{"compound": "MgO", "space_group": "Fm-3m", "system": "Cd on Mg's site, charge +1, spin 1/2, about D2h symmetry, nucleus: O with 6 Mg at 2.09 to 2.12 Å, 2.94 Å from the atom with the most spin, mean of 4 alike", "method": "HSE06", "isotropic ¹⁷O hyperfine coupling a [MHz]": -0.64, "axial ¹⁷O hyperfine coupling b (A∥ = a + 2b) [MHz]": -1.69, "quadrupole coupling eQVzz/h of ¹⁷O [MHz]": 0.16, "field-gradient asymmetry η": 0.89, "net spin on the atom (in its Voronoi cell) [electrons]": 0.009, "net p spin on the atom (in its PAW sphere) [electrons]": 0.008}
{"compound": "amorphous oxide of In and Ga in the atomic ratio 2:1", "system": "O atom (bonded to 2 In and 2 Ga; to 1 In and 2 Ga without the defect; 2.94 Å from the defect) at an O vacancy holding one H (charge +1; as H on metal; the missing O was bonded to 2 In and 2 Ga; nearest metals Ga at 1.8 Å, Ga at 2.6 Å, In at 2.7 Å, Ga at 3.5 Å and Ga at 3.5 Å)", "method": "r2SCAN", "remark": "not checked against measurements; a learned potential made the glass; includes a lasting rearrangement of the glass; without the cell's charged background, about 0.2 eV higher per unit of positive charge; with the core hole its sign may differ", "initial-state O 1s binding-energy shift (relative to its element's mean in the defect-free film) [eV]": 0.38, "initial-state O 1s binding-energy shift (relative to the same atom without the defect) [eV]": 0.04}
{"compound": "polar orthorhombic (Pca21) HfO2 with S on 6.25% of the anion sites", "system": "stress-free, Hf32O60S4 cell, uniform polarization reversal through the tetragonal structure", "method": "r²SCAN+rVV10", "remark": "the tetragonal structure is distorted", "mean travel of the anions relative to the cations [Å]": 0.704, "effective charge of an anion over its travel [e]": -1.93}
{"compound": "monoclinic HfO₂", "space_group": "P2₁/c, monoclinic", "system": "Zr–Y defect pair (Zr_Hf–Y_Hf), charge +1, spin 1, about C1 symmetry, nucleus: Zr with 7 O at 2.00 to 2.27 Å, part of the defect, 3.65 Å from the atom with the most spin", "method": "DD-PBE0 on HSE06 geometries", "remark": "the isotropic part lacks core polarization", "axial ⁹¹Zr hyperfine coupling b (A∥ = a + 2b) [MHz]": -0.07}